Calculated properties

## SnSrS3 (space group Pnma, #62)
strained cells' levels (r2SCAN, without spin-orbit coupling) results
valence-band deformation potential: 1.1 eV

## ZnCd2Te3 (space group Cc, #9), temperature: 600, bands: hse06, carriers: holes, doping: 19
strained cells' levels (r2SCAN, without spin-orbit coupling) results
valence-band deformation potential: 2.1 eV

## Al2SiTe (space group I-42d, #122)
strained cells' levels (r2SCAN, without spin-orbit coupling) results
valence-band deformation potential: 1.7 eV

## GaAl2N3 (space group Cmc21), temperature: 600, bands: hse06, carriers: holes, doping: 19
strained cells' levels (r2SCAN, without spin-orbit coupling) results
valence-band deformation potential: 3.9 eV